DFT (LDA) run on Zr₂Ni₂Ge₃Si in No. 6, sheared by +3.6% between the [100] and [010] axes finished: mean nearest-neighbour distance = 2.440 Å, minimum distance from Si to its nearest neighbors = 2.300 Å, first-shell Si bond distance (max.) = 2.798 Å
DFT-PBE run on Ti₃Co₂NiSi₃ in No. 38, (001) plane strained biaxially by +2.25%, remaining dimensions unchanged finished: mean nearest-neighbour distance = 2.438 Å, minimum distance from Ti to its nearest neighbors = 2.600 Å, first-shell Ti bond distance (max.) = 3.178 Å
DFT-PBE run on CrMoO₆ in No. 99, cell parameters taken from WMoO₆ (remark: doubtful) finished: mean nearest-neighbour distance = 1.749 Å, mean bond length between the Cr site and its 5 nearest neighbours = 1.800 Å
DFT-PBEsol run on PbSb in No. 187, cell parameters taken from PbBi finished: mean nearest-neighbour distance = 3.411 Å, mean bond length between the Sb site and its 12 nearest neighbours = 3.491 Å
DFT-PBEsol run on GdRh3B in Pm-3m, +3% shear strain between [110] and [001] finished: mean nearest-neighbour distance = 2.248 Å, minimum distance from Rh to its nearest neighbors = 2.082 Å, first-shell Rh bond distance (max.) = 2.082 Å
DFT-PBEsol run on WO3 in P4/nmm, +3% uniaxial strain along [110], other dimensions held finished: mean nearest-neighbour distance = 1.853 Å, minimum distance from W to its nearest neighbors = 1.779 Å, first-shell W bond distance (max.) = 2.134 Å
DFT-PBE run on Ge₇Sn in No. 156, (0001) plane strained biaxially by +3%, remaining dimensions unchanged finished: mean nearest-neighbour distance = 2.549 Å, minimum distance from Sn to its nearest neighbors = 2.658 Å, first-shell Sn bond distance (max.) = 2.724 Å
DFT-PBEsol run on In₄P₃As in No. 166, (10-10) plane strained biaxially by -2.4%, remaining dimensions unchanged finished: mean nearest-neighbour distance = 2.683 Å, minimum distance from P to its nearest neighbors = 2.666 Å, first-shell P bond distance (max.) = 2.745 Å
PBE+D3(BJ) run on CuSnO2 in P4mm, -3.6% biaxial strain in the (001) plane, other dimensions held finished: mean nearest-neighbour distance = 1.981 Å, minimum distance from O to its nearest neighbors = 1.897 Å, first-shell O bond distance (max.) = 1.897 Å
DFT (r2SCAN) run on PbSnF₂I₂ in No. 99 finished: mean nearest-neighbour distance = 2.798 Å, a-axis length = 4.174 Å, mean bond length between the I site and its 13 nearest neighbours = 3.782 Å
DFT-PBE run on NbMoN₂ in No. 194, cell parameters taken from WMoN₂ finished: mean nearest-neighbour distance = 2.162 Å, mean bond length between the Nb site and its 6 nearest neighbours = 2.241 Å
DFT (r2SCAN) run on thallous iodide (TlI), two-dimensional crystal, in-plane ε_xx = ε_yy = +3% finished: mean nearest-neighbour distance = 3.257 Å, thickness excluding van der Waals radii = 3.363 Å, minimum distance from Tl to its nearest neighbors = 3.257 Å, first-shell Tl bond distance (max.) = 3.616 Å
DFT-PBE run on indium(II) telluride (InTe), two-dimensional crystal, in-plane ε_xx = ε_yy = +2% finished: mean nearest-neighbour distance = 2.866 Å, thickness excluding van der Waals radii = 5.514 Å, minimum distance from Te to its nearest neighbors = 2.906 Å, first-shell Te bond distance (max.) = 2.906 Å
DFT-PBEsol run on cubic double perovskite Ba₂BiTaO₆, (110) plane strained biaxially by +1%, remaining dimensions unchanged finished: mean nearest-neighbour distance = 2.237 Å, minimum distance from Bi to its nearest neighbors = 2.323 Å, first-shell Bi bond distance (max.) = 2.338 Å
DFT-PBEsol run on GeSi₁₁ in No. 156, cell parameters taken from PbSi₁₁ finished: mean nearest-neighbour distance = 2.395 Å, mean bond length between the Ge site and its 4 nearest neighbours = 2.422 Å
DFT-PBE run on Pb2SSe in Pmm2, +1% uniaxial strain along [010], other dimensions held finished: mean nearest-neighbour distance = 2.975 Å
DFT-PBE run on FeSi-type cobalt monosilicide, +2% [001] uniaxial strain, lateral dimensions fixed finished: mean nearest-neighbour distance = 2.327 Å, minimum distance from Co to its nearest neighbors = 2.327 Å, first-shell Co bond distance (max.) = 2.757 Å
DFT-PBE run on InAlAsBi in No. 156, cell parameters taken from InAlAsSb finished: mean nearest-neighbour distance = 2.574 Å, mean bond length between the Bi site and its 4 nearest neighbours = 2.754 Å
DFT (r2SCAN) run on Ru₂Rh in No. 63, (100) plane strained biaxially by -3%, remaining dimensions unchanged finished: mean nearest-neighbour distance = 2.581 Å, minimum distance from Rh to its nearest neighbors = 2.586 Å, first-shell Rh bond distance (max.) = 2.700 Å
PBE+D3(BJ) run on Cd3S2Se in C2, on the lattice of Hg3S2Se finished: mean nearest-neighbour distance = 2.613 Å, mean bond length between the Cd site and its 2 nearest neighbours = 2.614 Å
DFT-PBE run on MoSiC₂ in No. 115, (001) plane strained biaxially by +3%, remaining dimensions unchanged finished: mean nearest-neighbour distance = 1.990 Å, minimum distance from Mo to its nearest neighbors = 2.069 Å, first-shell Mo bond distance (max.) = 2.069 Å
DFT-PBE run on Zn₂STe in No. 156, sheared by +2.25% between the [1-100] and [11-20] axes finished: mean nearest-neighbour distance = 2.455 Å, minimum distance from Zn to its nearest neighbors = 2.346 Å, first-shell Zn bond distance (max.) = 2.660 Å
DFT-PBE run on tantalum(V) oxide (Ta₂O₅) in No. 59, (010) plane strained biaxially by -1.5%, remaining dimensions unchanged finished: mean nearest-neighbour distance = 1.931 Å, minimum distance from Ta to its nearest neighbors = 1.904 Å, first-shell Ta bond distance (max.) = 2.222 Å
DFT-PBEsol run on WTaN₂ in No. 156, cell parameters taken from WMoN₂ finished: mean nearest-neighbour distance = 1.958 Å, mean bond length between the Ta site and its 4 nearest neighbours = 2.042 Å
DFT-PBEsol run on In₂TeSe, two-dimensional crystal, in-plane ε_xx = ε_yy = +1.5% finished: mean nearest-neighbour distance = 2.746 Å, thickness excluding van der Waals radii = 5.375 Å, minimum distance from Te to its nearest neighbors = 2.820 Å, first-shell Te bond distance (max.) = 2.820 Å
DFT-PBE run on Fe₂CoNiB₄ in No. 6, (001) plane strained biaxially by +2%, remaining dimensions unchanged finished: mean nearest-neighbour distance = 1.981 Å, minimum distance from Fe to its nearest neighbors = 2.117 Å, first-shell Fe bond distance (max.) = 2.208 Å
DFT-PBE run on GaSbSe3, sheet, +3% biaxial strain in its plane finished: mean nearest-neighbour distance = 2.727 Å, thickness excluding van der Waals radii = 8.087 Å, minimum distance from Se to its nearest neighbors = 2.655 Å, first-shell Se bond distance (max.) = 2.959 Å
DFT-PBE run on CdZnTe₂ in No. 156, (0001) plane strained biaxially by +1%, remaining dimensions unchanged finished: mean nearest-neighbour distance = 2.738 Å, minimum distance from Cd to its nearest neighbors = 2.830 Å, first-shell Cd bond distance (max.) = 2.859 Å
DFT (LDA) run on MgO, sheet finished: mean nearest-neighbour distance = 2.012 Å, thickness excluding van der Waals radii = 2.173 Å, a-axis length = 2.845 Å, mean bond length between the Mg site and its 5 nearest neighbours = 2.035 Å
DFT (r2SCAN) run on NaHTeO4 in P21/c, on the lattice of NaHSeO4 finished: mean nearest-neighbour distance = 1.617 Å, mean bond length between the Te site and its 4 nearest neighbours = 1.828 Å
DFT-PBE run on Si₇Ge in No. 215, cell parameters taken from SnSi₇ finished: mean nearest-neighbour distance = 2.426 Å, mean bond length between the Ge site and its 4 nearest neighbours = 2.460 Å
DFT-PBEsol run on In₂GaScN₄ in No. 156, cell parameters taken from In₂GaAlN₄ finished: mean nearest-neighbour distance = 2.005 Å, mean bond length between the Sc site and its 4 nearest neighbours = 2.033 Å